Simulation summary

HSE06+D3(BJ) predicts that a Se vacancy near the interface of amorphous HfO2 on monolayer WSe2 (1.6 Å into the monolayer WSe2 from interface 1) (remark: one site in one model; this method missed its lab check) has a transition level above valence band of monolayer WSe2 (0/-1) of 1.13 eV and a transition level above valence band of monolayer WSe2 (-1/-2) of 1.66 eV.